Computed values

| Formula | Symmetry | System | Functional | Remark | Result |
|---|---|---|---|---|---|
| amorphous TiB2 with one Ti atom replaced by Cu | - | site average | PBEsol on r²SCAN geometries | not checked against measurements; a learned potential made the glass | substitution energy relative to bulk Cu and bulk Ti 2.50 eV |
| Al3Nb | I4/mmm | Nb on Al's site paired with one Al vacancy, D022 structure | r2SCAN meta-GGA | this method missed its lab check on diffusion in compounds; uses lower magnetic states in which it wasn't relaxed | effective defect formation energy in the stoichiometric compound at 300 °C 3.55 eV |
| amorphous multicomponent oxide with In, Ga and Zn cations in a mole ratio of 4:1:1 | - | Ga atom (neighbours O at 1.88, 1.90, 1.92 and 1.96 Å; H at 1.79 Å; nearest metal In at 3.11 Å; 1.79 Å from the defect) at an O vacancy holding one H (charge +1; as H on metal; the missing O was bonded to 2 In, 1 Ga and 1 Zn; nearest metals Ga at 2.0 Å, Zn at 2.2 Å, In at 2.4 Å, In at 2.6 Å and In at 2.8 Å) | HSE06 on r²SCAN geometries | such values missed their lab check; a learned potential made the glass; the sign means little, as η is near 1 | ⁷¹Ga quadrupole coupling C_Q (eQV_zz/h) 10.5 MHz; EFG asymmetry parameter η 0.99 |
| surface dissociation step CHNH2* + * → CHNH* + H* on Al/Ir-terminated IrAl(110) | - | - | harmonic transition-state theory on r²SCAN+rVV10//rev-vdW-DF2 | the same calculation in rev-vdW-DF2 missed its lab check on barriers | log10 k_fwd (s⁻¹) at 200 °C 4.1; log10 k_fwd (s⁻¹) at 300 °C 5.5; log10 k_fwd (s⁻¹) at 400 °C 6.6; log10 of the backward rate constant in site⁻¹ s⁻¹ at 300 °C and unit coverages 1.6 |
| nitrogen-on-oxygen substitutional defect in amorphous indium-gallium-zinc oxide (In:Ga:Zn molar ratio of 2:1:1) | - | at an O site with original Zn–O bonds of 1.91 and 1.95 Å and In–O bonds of 2.18 and 2.28 Å | DD-PBE0 | a learned potential made the glass; not checked against measurements, and a related check on crystals missed; one site in one model | reaction energy Er for occupying the vacant O site from ½N2 (charge state going from 0 to -1, electron chemical potential at the CBM, negative if downhill) -0.20 eV; reaction energy Er for occupying the vacant O site from ½N2 (charge state going from +2 to -1, electron chemical potential at the CBM, negative if downhill) -0.67 eV |
| uncovered (110) face of molybdenum | - | surface Mo atom (bonded to 10 Mo, and to N of the adsorbate; 0.2 Å above the adsorbate-free surface's top heavy atom; one of 4 alike) beside the adsorbed product of the step Ta(NMe2)5 → Ta(NMe2)4* + NMe2*, coverage 0.89 × 10¹⁴ cm⁻² | r²SCAN+rVV10 | the product may have lower forms | smallest bond length d(Mo–Mo) 2.71 Å; longest Mo-Mo bond distance 3.21 Å; Mo–N bond length to the adsorbate 2.31 Å |
| gas-phase dissociative electron attachment e⁻ + BMe2(SMe) → BMe(SMe)⁻ + CH3 | - | - | PBE0-D3(BJ)//ωB97X-D3(BJ) | not checked against measurements | minimum energy thermochemically required for the reaction at 0 K 3.87 eV |
| the gas-phase reaction ZnHCl → ZnCl + H | - | - | a collision-limit estimate on r²SCAN-D4//PBE0-D3(BJ) | not checked against measurements | log10 of an upper bound on the high-pressure rate constant in s⁻¹ at 200 °C -19.7; log10 of an upper bound on the high-pressure rate constant in s⁻¹ at 300 °C -13.4; log10 of an upper bound on the high-pressure rate constant in s⁻¹ at 400 °C -8.9 |
| bare Si(100), with buckled dimers (p(2×2)) | - | Si atom (in ClSi; bonded to Cl, and to 3 Si of the surface) of reacted SiCl2 (split into ClSi (on Si) and Cl (on Si)), coverage 0.85 per nm² | r²SCAN ΔSCF on r²SCAN+rVV10 geometries | its lab check passed, but had no case like this; other products may be lower | Si 2p3/2 binding energy (referenced to the vacuum level of the adsorbate-free surface, calibrated to one measured line) 105.56 eV; ΔBE(Si 2p3/2) vs. the substrate peak 1.31 eV; initial-state part of BE(Si 2p3/2) − BE(substrate Si 2p3/2) 1.32 eV; Si 2p3/2 core-level shift from the substrate line (final-state part only) -0.01 eV |
| fluorine atom adsorbed on the Si termination of CoSi2(111) | - | 2.0 fluorine atoms per square nanometre, energetically most favourable site | BEEF-vdW on rescaled rev-vdW-DF2 geometries | the same calculation in rev-vdW-DF2 missed its lab check on pure metals; the thin clean slab is slightly more stable with its upper planes slid | adsorption energy (F taken from gaseous HF minus ½ H2, negative if exothermic) -1.18 eV |
| (benzene)(1,3-cyclohexadiene)ruthenium adsorbed on Ru(0001), with a full layer of H in fcc hollows | - | adsorbed as the whole molecule, 0.99 per square nanometre | r²SCAN+rVV10 | not checked against measurements | electronic adsorption energy ΔE_ads, exothermic negative -0.75 eV |
| substitutional N on one Al site 2.3 Å below the Al-terminated θ-CuAl2(001) surface | - | nitrogen relaxes away from the ideal site | rev-vdW-DF2 | metastable, as a structure with a displaced host atom lies lower | height of the nitrogen atom over the uppermost atoms of the pristine surface -3.74 Å; N off-centering distance 1.75 Å; distance from the nitrogen atom to its nearest aluminum neighbor 1.88 Å; net Bader charge of N -2.35 e; max. host atom displacement 0.82 Å |
| NaCl-type GaN with beryllium substituting for 6.25% of the cations and charge-balancing vacancies at 2.08% of the nitrogen positions | - | relaxed lattice parameters and positions (zero stress), one Ga45Be3N47 SQS, no configurational averaging | DFT (PBEsol) | not checked against measurements | cell length a 4.231 Å |
| otherwise H-terminated 4H-SiC(000-1) with bilayer steps | - | reaction CH3* + H* → CH4(g) (recombinative desorption) at two neighbouring atoms of a step's edge (Si-CH3 and Si-H), 2.62 nm² surface cell | RPBE//r²SCAN+rVV10 | r2SCAN+rVV10 missed its lab check on barriers; a spin crossing wasn't calculated; a state with two lone dangling bonds may have a lower, spin-polarized form; a structure isn't fully relaxed; its electronic state is in doubt | reverse barrier from the adsorbed products 1.10 eV |
| rutile TaO2 | P42/mnm | r2SCAN structure | r²SCAN + SOC | the lattice has imaginary phonons at 295 K in one or more functionals | Sharvin conductance per unit area through the (001) plane 0.886 ×10¹⁵ S/m²; Sharvin conductance per unit area through the (100) plane 0.360 ×10¹⁵ S/m²; Sharvin conductance per unit area through the (110) plane 0.369 ×10¹⁵ S/m²; Sharvin conductance per unit area through the (101) plane 0.816 ×10¹⁵ S/m²; Sharvin conductance per unit area through the (111) plane 0.768 ×10¹⁵ S/m² |
| wurtzite AlN | P63mc | O on N's site, charge -1, O relaxed off the site, no free-carrier scattering, 1e20 defects/cm³ | PBEsol (partly with r²SCAN force constants) + T-matrix and Boltzmann transport | the same calculation in r2SCAN missed its lab check on dopants that give free carriers; the defect's scattering is probably a little low | in-plane (⊥ c) lattice thermal conductivity at 300 K 112 W/mK; κph(300 K) along c 114 W/mK |